| Crystal | Space group | Functional | L* value | Redness (a*) | CIELAB b* | Colour coordinate C* (CIELAB) |
|---|---|---|---|---|---|---|
| VFe2Pd | P4/mmm | r2SCAN meta-GGA | 83 | 1 | -5 | 5 |
| Y6PtS5 | C2/m | r2SCAN meta-GGA | 77 | -1 | 28 | 28 |
| PdAuGa2 | C2/m | r2SCAN meta-GGA | 79 | 4 | 5 | 6 |
| LaAgAu4 | F-43m | r2SCAN meta-GGA | 78 | 0.00 | 1 | 1 |
| Hf5Ga2Sb | I4/mcm | r2SCAN meta-GGA | 73 | 1 | 4 | 4 |
| Nb6Rh5Ir | Immm | r2SCAN meta-GGA | 83 | -2 | 0.00 | 2 |
| Ca3Mg3Zn8 | Immm | r2SCAN meta-GGA | 88 | 2 | 5 | 5 |
| Sc2Pd5Pt | Pbam | r2SCAN meta-GGA | 82 | -2 | -7 | 8 |
| PtIrS4 | C2/m | r2SCAN+rVV10 | 68 | -2 | -4 | 5 |
| ZrMn2Ge2 | I4/mmm | r2SCAN meta-GGA | 76 | 0.00 | 5 | 5 |
| Pd2TaAl | P4/mmm | r2SCAN meta-GGA | 77 | 2 | 17 | 17 |
| CaPd2Al2 | P4/nmm | r2SCAN meta-GGA | 88 | -2 | 7 | 7 |
| Ta2VRu5 | Pbam | r2SCAN meta-GGA | 81 | -1 | -1 | 1 |
| Cu3Ag | P6_3/mmc | r2SCAN meta-GGA | 86 | -1 | 6 | 6 |
| Y3Ag2Zn4 | C2/m | r2SCAN meta-GGA | 84 | -2 | 23 | 23 |
| NbZnGa | P4/nmm | r2SCAN meta-GGA | 76 | 2 | 1 | 2 |